{"formula": "kotulskite (PdTe)", "sg": "P63/mmc", "case": "I substituting for Te, 1 in 16", "xc": "PBEsol", "average DOS within approximately ±0.4 eV of the Fermi level [states/eV per atom]": 0.511}